DFT results

We ran GFN1-xTB (tight binding) on monoclinic Al5P3As2 (Cm, no. 8) (at 2 GPa) and found that its volume is 20.9 Å³ per atom.